(11-20)-oriented AgCu2Ni surface (R-3m), 6.6 Å thick layer by LDA => density of states within about 0.2 eV of the Fermi level 0.705 states/eV per atom
(110)-oriented Al5NiRh2Ru2 surface (P4mm), 6.3 Å thick layer by PBEsol => density of states within about 0.2 eV of the Fermi level 0.601 states/eV per atom
AgGeSc (P-6m2) by vdW-DF-cx => density of states within about 0.2 eV of the Fermi level 0.282 states/eV per atom
AuGaZn2, (110)-oriented slab, approx. thickness 7 Å, Ni instead of the outermost Au by HSE06 (remark: doubtful) => density of states within about 0.2 eV of the Fermi level 0.358 states/eV per atom
CNb2Se2 (P-3m1), isolated sheet, 1 monolayer by HSEsol => density of states within about 0.2 eV of the Fermi level 0.167 states/eV per atom
Au2NiZn3, (101)-oriented slab, thickness ≈ 9 Å, indices referred to the ordered cell, Ag substituted for the outermost Au by HSE06 => density of states within about 0.2 eV of the Fermi level 0.267 states/eV per atom
YbFeGe (C2/m), (010) surface, 6.1 Å film by PBEsol (remark: doubtful) => density of states within about 0.2 eV of the Fermi level 1.632 states/eV per atom
Cu2NiTi, (001)-oriented slab, ~10 Å thick ({001} of the parent tetragonal lattice), outermost Cu replaced by Co by SOGGA => density of states within about 0.2 eV of the Fermi level 0.686 states/eV per atom